## Ca4Zr3TaN8 (R-3m, rhombohedral)
r2SCAN meta-GGA results
energy of formation: -1.70 eV per atom

## C12H12N6O4 (P-1)
r2SCAN+rVV10 results
gap slope with pressure: -56.3 meV/GPa
calculated gap slope with log volume: 0.72 eV
calculated least direct gap slope with log volume: 0.99 eV
hydrostatic bulk modulus: 12.9 GPa